DFT results

Within DFT (PBE), the (10-10) facet of Mn3Ni6InGa2 in P-3m1, #164 (7.2 Å film) is found to have an E_vac − E_F of 4.40 eV.